Simulation summary

At the r2SCAN+SOC level, Y4PAsBi2 (P2/m) (at the lattice parameters of Sc4PAsBi2) shows an average DOS within approximately ±0.2 eV of the Fermi level of 0.188 states/eV per atom.
At the HSE06 hybrid DFT level, L12 VRh3 (uniaxial strain ε = -2.4% along [001]) shows an average DOS within approximately ±0.2 eV of the Fermi level of 0.380 states/eV per atom, a mean Fermi speed of 6.580 10⁵ m/s, a total energy per atom referenced to zero strain of 8.252 meV/atom and a σ_uniaxial (tensile > 0) of -8.392 GPa.
At the DFT-LDA level, VCrIr3Mn3 (P-6m2) (uniaxial strain ε = +2% along [11-20]) shows an average DOS within approximately ±0.2 eV of the Fermi level of 1.323 states/eV per atom, a total energy per atom referenced to zero strain of 6.032 meV/atom and a σ_uniaxial (tensile > 0) of 7.778 GPa.
At the MS2 level, Si4C3Ge (P-43m) (under 4 GPa pressure) shows an average DOS within approximately ±0.2 eV of the Fermi level of 0.137 states/eV per atom.
At the WC level, ScYPtGa (Amm2) shows an average DOS within approximately ±0.2 eV of the Fermi level of 0.771 states/eV per atom and a mean Fermi speed of 3.095 10⁵ m/s.
At the WC level, MgPd2As (Fm-3m) (at the lattice parameters of MgPd2Sb) shows an average DOS within approximately ±0.2 eV of the Fermi level of 0.391 states/eV per atom and a mean Fermi speed of 5.436 10⁵ m/s.
According to r2SCAN+SOC, BaMg2Cu2 (I4/mmm) (uniaxial strain ε = -1.5% along [001]) has an average DOS within approximately ±0.2 eV of the Fermi level of 0.548 states/eV per atom and a σ_uniaxial (tensile > 0) of -0.462 GPa.
At the MS2 level, Ti2TaCu6 (P6/mmm) shows an average DOS within approximately ±0.2 eV of the Fermi level of 0.471 states/eV per atom.
According to DFT-LDA, IrPdHf2 (Fm-3m) has an average DOS within approximately ±0.2 eV of the Fermi level of 0.795 states/eV per atom and a mean Fermi speed of 4.813 10⁵ m/s.
According to DFT (PBEsol), Mo2Ta2C3 (C2/m) has an average DOS within approximately ±0.2 eV of the Fermi level of 0.408 states/eV per atom.
At the DFT (PBEsol) level, Rh2NiZn4 (I4/mmm) shows an average DOS within approximately ±0.2 eV of the Fermi level of 0.192 states/eV per atom, a G_Hill of 72.01 GPa, a polycrystalline Young's modulus (Hill) of 187.5 GPa, a C11 of 205.7 GPa, a C12 of 125.8 GPa and a C13 of 132.4 GPa.
At the DFT (PBEsol) level, Ba2MoO4 (I4/mmm) shows an average DOS within approximately ±0.2 eV of the Fermi level of 0.394 states/eV per atom.
At the MS-B86bl level, ordered Hf0.5Zr1.5Pt (P4mm) shows an average DOS within approximately ±0.2 eV of the Fermi level of 0.534 states/eV per atom.
According to DFT (PBEsol), ScGeS (P4/nmm) has an average DOS within approximately ±0.2 eV of the Fermi level of 0.326 states/eV per atom, a G_Hill of 60.10 GPa, a polycrystalline Young's modulus (Hill) of 148.8 GPa, a C11 of 203.1 GPa, a C12 of 64.67 GPa and a C13 of 37.87 GPa.
At the rMS-RPBEl level, Cr6ZnSi (P4/mmm) (remark: doubtful) shows an average DOS within approximately ±0.2 eV of the Fermi level of 0.345 states/eV per atom, a DOS spin polarization near EF of -89.74 % and a maximum local spin moment of 2.472 μB.
At the AM05 level, Ni2AgCuIn2 (P3m1) (-3% biaxial strain in the (11-20) plane) shows an average DOS within approximately ±0.2 eV of the Fermi level of 0.471 states/eV per atom.
At the r2SCAN+rVV10 level, vanadium(II) sulfide (Cm) (at the lattice parameters of NbS) shows an average DOS within approximately ±0.2 eV of the Fermi level of 0.687 states/eV per atom, a mean Fermi speed of 1.524 10⁵ m/s, a DOS spin polarization near EF of 42.85 % and a maximum local spin moment of 1.733 μB.
At the r2SCAN meta-GGA level, TiV2C2 (Immm) shows an average DOS within approximately ±0.2 eV of the Fermi level of 0.379 states/eV per atom.
According to r2SCAN meta-GGA, CaYCuSi (F-43m) has an average DOS within approximately ±0.2 eV of the Fermi level of 0.395 states/eV per atom, a mean Fermi speed of 4.717 10⁵ m/s, a direction-averaged Drude plasma frequency of 3.713 eV and a mean ρ0 × λ over crystal directions of 21.57 10⁻¹⁶ Ω m².
At the HSE06 hybrid DFT level, Hf3Ru (Immm) shows an average DOS within approximately ±0.2 eV of the Fermi level of 0.602 states/eV per atom and a mean Fermi speed of 3.744 10⁵ m/s.
According to LDA+U, ErPdCu4 (F-43m) (remark: doubtful: the run may have ended in a false, metastable or unconverged electronic or spin state) has an average DOS within approximately ±0.2 eV of the Fermi level of 1.524 states/eV per atom, a DOS spin polarization near EF of -77.94 % and a maximum local spin moment of 0.506 μB.
At the r2SCAN+SOC level, TiNb2AlC3 (R3m) shows an average DOS within approximately ±0.2 eV of the Fermi level of 0.625 states/eV per atom.
According to HSE06 hybrid DFT, Zr3Ni (P4/mmm) has an average DOS within approximately ±0.2 eV of the Fermi level of 0.683 states/eV per atom, a mean Fermi speed of 3.880 10⁵ m/s, a G_Hill of 45.20 GPa, a polycrystalline Young's modulus (Hill) of 120.0 GPa, a C11 of 207.7 GPa and a C12 of 58.37 GPa.
At the DFT (PBEsol) level, CaCuAl (P4/nmm) (on the lattice of CaPtAl) shows an average DOS within approximately ±0.2 eV of the Fermi level of 0.523 states/eV per atom, a direction-averaged Drude plasma frequency of 5.370 eV, a basal-plane Drude plasma energy ħω_p of 6.225 eV, a ħω_p,c of 3.006 eV, a mean ρ0 × λ over crystal directions of 11.80 10⁻¹⁶ Ω m² and a product of resistivity and electron mean free path in the ab plane of 8.993 10⁻¹⁶ Ω m².